r2SCAN meta-GGA gives S substituting for Ni at the coincidence interface of Si-terminated NiSi2(111) with O-terminated α-quartz SiO2(0001) (one solute atom per 0.88 nm², matched at 7:4 surface cells, rotated by 19.1°, SiO2 strained by 2.4% and 2.4%) (remark: not checked against measurements; an idealized interface, with no sites tried inside the SiO2; the partner has distorted; may depend strongly on the coverage; the conductor would break within itself first; the bare oxygen-rich face may have a lower form) a free-surface segregation energy from a substitutional site in bulk NiSi2 (negative if bound) (solute on the NiSi2 fracture surface) of -5.53 eV.
r2SCAN meta-GGA gives Sb substituting for Si at the coincidence interface of Si-terminated NiSi2(111) with Ta-terminated WC-type TaN(0001) (one solute atom per 0.88 nm², matched at 7:12 surface cells, rotated by 10.9°, TaN strained by -1% and -1%) (remark: not checked against measurements; an idealized interface, with no sites tried inside the TaN; the host has moments that may be an artifact; the conductor would break within itself first) a free-surface segregation energy from a substitutional site in bulk NiSi2 (negative if bound) (solute on the TaN fracture surface) of -3.34 eV.